Calculated properties

| compound | space group | system | theory | remark | result |
|---|---|---|---|---|---|
| monoclinic HfO2 | P21/c | S on O's site next to W on Hf's site, charge 0, spin 1, on the O site with 3 Hf at a mean 2.08 Å, about C1 symmetry, nucleus: O with 1 W at 2.10 Å and 3 Hf at 2.13 to 2.25 Å, 2.1 Å from the atom with the most spin | r2SCAN on HSE06 geometries | in a test radical the isotropic part was over 25% off the all-electron value | isotropic ¹⁷O hyperfine coupling a -5.03 MHz; axial ¹⁷O hyperfine coupling b (A∥ = a + 2b) -2.60 MHz |
| TS of the oxidative addition Co(CH<sub>2</sub>CHCH<sub>2</sub>)(CO)<sub>2</sub>(g) + CH<sub>3</sub>OH(g) → CoH(CH<sub>2</sub>CHCH<sub>2</sub>)(CH<sub>3</sub>O)(CO)<sub>2</sub>(g) | - | on the singlet potential energy surface | ωB97X-D3(BJ) | - | O-H distance (breaking bond) 1.58 Å; O-H Mayer bond order (breaking bond) 0.22; Co-O distance (forming bond) 1.98 Å; Co-O Mayer bond order (forming bond) 0.60; Co-H distance (forming bond) 1.45 Å; Co-H Mayer bond order (forming bond) 0.63 |
| AlN(10-10) with OH and H coadsorbed one per site on all first-layer Al and N atoms respectively | - | band of the bend of OH bonded to Al and Hf (the lower in wavenumber of 2 such; one mode per cell) at the reacting site after the step O-H* + Hf(NMe2)4 → O-Hf(NMe2)3* + HNMe2, cell covering 0.9 square nanometres | DFT-PBEsol | not checked against measurements; the product may have lower forms; less sure, as it couples to atoms that were held; rough, from few k-points | infrared intensity (per cell, summed over both in-plane directions) 160 km/mol |
| amorphous In-Ga oxide (In:Ga = 3:1) | - | Ga atom (bonded to 4 O; 3.73 Å from the defect) at an O vacancy holding two H (charge 0; as two H on metals; the missing O was bonded to 2 In and 2 Ga; nearest metals Ga at 1.8 Å, In at 2.3 Å, Ga at 2.5 Å, In at 2.6 Å and Ga at 3.5 Å) | HSE06 on r2SCAN geometries | such values missed their lab check; a learned potential made the glass | quadrupole coupling C_Q of ⁷¹Ga -11.3 MHz |
| gas-phase SiHCl<sub>3</sub> activation by Rh(CH<sub>2</sub>CHCH<sub>2</sub>)(CO)<sub>2</sub> through oxidative addition to yield RhH(CH<sub>2</sub>CHCH<sub>2</sub>)(SiCl<sub>3</sub>)(CO)<sub>2</sub> | - | - | transition-state theory with Eckart tunneling on PBE0-D3(BJ)//ωB97X-D3(BJ) | the same calculation in ωB97M-V missed its lab check on rates; overstated, as the saddle lies below the reactants; may be far slower at low pressure | log10 of the rate constant in cm³ molecule⁻¹ s⁻¹ (100 °C, high-pressure limit) -15.2; log10 of the rate constant in cm³ molecule⁻¹ s⁻¹ (200 °C, high-pressure limit) -15.3; log10 of the rate constant in cm³ molecule⁻¹ s⁻¹ (300 °C, high-pressure limit) -15.4; log10 of the rate constant in cm³ molecule⁻¹ s⁻¹ (400 °C, high-pressure limit) -15.4 |
| m-phase HfO<sub>2</sub>(001) on an amorphous SiO<sub>2</sub> layer | - | Hf atom (bonded to 6 O at 1.95 to 2.33 Å; 2.2 Å from the defect's centre; 1.1 Å into the monoclinic HfO2 from the interface) at an O vacancy (charge +1; spin moment 1 μB; 0.8 Å into the monoclinic HfO2 from the interface) in a stack | r2SCAN ΔSCF on HSE06 geometries | atoms' shifts narrowly missed their lab check; one small model of the interface; the mean of any spin-split line; includes a move of the unpaired electrons, which photoemission may not show; the frozen core made Hf's shifts 21% too large in test molecules | core-level Hf 4f binding-energy shift (relative to the mean line inside the monoclinic HfO2 without the defect) -0.01 eV |
| amorphous oxide of In and Zn in the atomic ratio 2:1 | - | O atom (bonded to 2 In and 1 Zn; 3.54 Å from the defect) at interstitial H (charge -1; as a hydroxyl; nearest metals Zn at 2.4 Å, In at 2.8 Å, In at 2.9 Å, In at 3.0 Å and In at 3.1 Å) | LAK on r2SCAN geometries | such values missed their lab check; a learned potential made the glass; metals trap two of the electrons, and in HSE06 such forms are almost never as stable as charge +1 | quadrupole coupling C_Q of ¹⁷O -3.07 MHz |
| 4H-silicon carbide | P6<sub>3</sub>mc, No. 186 | defect pair of a Ga-for-Si substitution and a vanadium-for-Si substitution, Si(h) and Si(k) sites, total magnetization 1 μ_B (q = -1) and 2 μ_B (q = -2) | HISS | the pair isn't bound at some charges; such values missed their lab check | relaxation energy (charge -1, from the geometry of charge -2) 0.44 eV; Huang Rhys factor (charge -1, from the geometry of charge -2) 5.2; effective phonon energy (charge -1, along the -1/-2 configuration coordinate) 80 meV; relaxation energy (charge -2, from the geometry of charge -1) 0.45 eV; Huang Rhys factor (charge -2, from the geometry of charge -1) 5.3; effective phonon energy (charge -2, along the -1/-2 configuration coordinate) 78 meV |
| insertion channel of the gas-phase SiCl<sub>2</sub> + B(CH<sub>3</sub>)<sub>3</sub> reaction leading to CH<sub>3</sub>B(CH<sub>3</sub>)SiCl<sub>2</sub>CH<sub>3</sub> | - | - | ωB97M-V on a saddle from the learned potential OrbMol-v2 | not checked against measurements; DFT didn't confirm this saddle | transition-state electronic energy relative to the separated reactants (singlet path) -13.2 kJ/mol |
| one He atom on free-standing monolayer h-BN with a 13-atom hole (the three rings about one B) whose 9 rim atoms each carry one H | - | at the bottom of the physisorption potential well | r2SCAN+rVV10 | - | distance from the sheet's mid-plane 0.25 Å; lateral distance from the defect's centre 0.02 Å; Bader charge of He 0.00 e; shortest distance from the guest He to the sheet's H 2.93 Å; largest displacement of an atom of the sheet 0.04 Å; net spin moment 0.00 μB |
| gas-phase protolysis SiH(CH3)3 + CH3C(O)OH → Si(CH3)3(OC(CH3)(O)) + H2 | - | - | ωB97M-V//ωB97X-D3(BJ) | this method missed its lab check on activation energies | activation enthalpy at 298 K (from separated reactants, singlet path) 108.3 kJ/mol |
| ordered Hf<sub>0.5</sub>Zr<sub>0.5</sub>O<sub>2</sub> | Pc, No. 7 | nearest-neighbor Ga<sub>Hf</sub>–Si<sub>Hf</sub> pair, polar orthorhombic phase, Hf and Zr in alternate (001) planes, charge 0, spin 1/2, about C1 symmetry, nucleus: Zr with 7 O at 2.01 to 2.39 Å, 2.39 Å from the atom with the most spin | r2SCAN on HSE06 geometries | a lower, rearranged state exists; the isotropic part lacks core polarization; in a test radical the isotropic part was over 25% off the all-electron value | axial ⁹¹Zr hyperfine coupling b (A∥ = a + 2b) -0.35 MHz |
| bulk LiF crystal | Fm-3m | etch reaction LiF(s) + NH3(g) → Li(NH2)(g) + HF(g) | RPBE//r2SCAN+rVV10 | only r2SCAN+rVV10 has a lab check's verdict | overall reaction energy per atom removed 3.96 eV |
| clean Ir(111) | - | ordered monolayer of the carboxylic acid C8H8O2 (R-COOH → RCOO* + ½ H2, R = benzyl), Γ = 4.49 molecules nm⁻², 2/cell | BEEF-vdW on rev-vdW-DF2 geometries | not checked against measurements; a thicker slab probably binds a little more strongly | reaction energy per molecule (from the uncoated surface and the gas, negative if favourable) -0.46 eV |
| SiO<sub>2</sub> (α-cristobalite) (101) with 2.4 (CH3)3SiO– and 2.4 OH per nm² | - | one impact of a neutral 50 eV Ar atom, incident along the normal, on a line that passes 1.79 Å from H 0.4 Å above the top and 1.19 Å from H 0.1 Å below the top, slab at 0 K, depths below the host's highest atom, negative above it | r2SCAN molecular dynamics | one trajectory, not a mean | kinetic energy of the slab (at 0.8 fs) 0.00 eV; kinetic energy of the slab (at 5 fs) 0.00 eV; kinetic energy of the slab (at 9.2 fs) 0.01 eV; kinetic energy of the slab (at 13.4 fs) 0.15 eV; kinetic energy of the slab (at 17.7 fs) 0.93 eV; kinetic energy of the slab (at 22 fs) 2.01 eV |
| cubic AlSc | Pm-3m, No. 221 | freestanding [100]-oriented nanowire, 1.08 nm in diameter,, Al<sub>8</sub>Sc<sub>8</sub> per period, 16 atoms in total | DFT-r2SCAN | - | share of the bulk's bonds lost in the ideal cut (bonds of up to 3.51 Å) 27 %; share of undercoordinated atoms in the ideal cut 75 % |
| the reaction Ni(CH2CHCH2)2(g) + 11 AlH(CH3)2(g) → NiAl3(s) + 2 Al(CH2CHCH2)(CH3)2(g) + 6 Al(CH3)3(g) + 11/2 H2(g) | - | - | ωB97M-V with measured sublimation enthalpies and rev-vdW-DF2's formation energy of the solid | this method missed its lab check | reaction enthalpy at 298 K -7.64 eV |
| orthorhombic yttrium monosilicide | Cmcm, No. 63 | random distribution of Y on the Si sublattice, defect-to-lattice-site ratio 6.2:100, corresponding to 12% of the silicon positions | DFT-PBEsol | - | density 4.66 g/cm³; volume change from the perfect crystal with as many sites (uncertain by 0.5 points or more) 5.4 % |
| a bilayer of GaSe-type GaInS2 (S-Ga-In-S from the bottom) on ZrS2 in AbC BccB stacking | - | sites lettered from the bottom, anions in capitals, strained to a common lattice | HSE06 on r2SCAN+rVV10 geometries | not checked against measurements | valence band maximum relative to the vacuum above (at 0.21 of the way from Γ to K) -7.093 eV; share of the valence band maximum on layer 1 from the bottom 11 %; share of the valence band maximum on layer 2 from the bottom 89 %; conduction band minimum relative to the vacuum above (at M) -5.514 eV; share of the conduction band minimum on layer 1 from the bottom 99 %; share of the conduction band minimum on layer 2 from the bottom 1 % |
| Si vacancy with added 2 H near the interface of SiO<sub>2</sub> on Si<sub>0.75</sub>Ge<sub>0.25</sub>(001) strained to Si | - | 0.9 Å from interface 1 on the Si<sub>0.75</sub>Ge<sub>0.25</sub> side | DFT-r2SCAN | one site in one model; the defect moves or rebonds away from this site; includes a wider rearrangement of the stack; not checked against measurements | binding energy (positive if bound) relative to 2 separate atoms of interstitial H 8.3 Å into the Si0.75Ge0.25 (Fermi level at the VBM of Si0.75Ge0.25) 3.54 eV; binding energy (positive if bound) relative to 2 separate atoms of interstitial H 8.3 Å into the Si0.75Ge0.25 (Fermi level at mid-gap of Si0.75Ge0.25) 3.96 eV; binding energy (positive if bound) relative to 2 separate atoms of interstitial H 8.3 Å into the Si0.75Ge0.25 (Fermi level at the CBM of Si0.75Ge0.25) 3.27 eV |
| InF3(01-12) | - | reaction In* + en(g) → In(en)* (en = ethylenediamine) at a top In atom (originally bonded to 6 F), 1.17 nm² cell | ωB97M-V//r2SCAN+rVV10 | not checked against measurements | reaction energy of the ligand's uptake -2.40 eV |
| trigonal diniobium nitride | P-31m, No. 162 | vacancy-assisted Mn migration, replacing niobium, with a niobium-site vacancy as its partner | RPBE on r2SCAN geometries | the same calculation in r2SCAN missed its lab check | activation energy of diffusion at a fixed vacancy concentration 2.44 eV |
| reaction Al(CH3CH(CH2)CH3)(hfac)* → Al(hfac)* + CH3CH(CH2)CH3* on Al/Cu-terminated η2-CuAl(001) (axes b < c < a) | - | hfac: hexafluoroacetylacetonate | r2SCAN+rVV10//rev-vdW-DF2 | this method puts whole depositions too far uphill | reaction energy (each species adsorbed separately) 0.83 eV |
| hexagonal ruthenium | P6<sub>3</sub>/mmc, No. 194 | pair of substitutional tungsten (replacing ruthenium) and interstitial hydrogen atoms, 96-site cell, d<sub>pair</sub> = 2.00 Å, 4 host neighbors in common, CN(H–Ru) = 5 | DFT-r2SCAN | - | change in the relaxation volume on pairing -0.1 Å³; largest displacement of a host atom 0.05 Å; Bader charge of W 0.90 e; shortest W-Ru distance 2.62 Å; displacement of W off the lattice site 0.05 Å; Bader charge of H -0.24 e |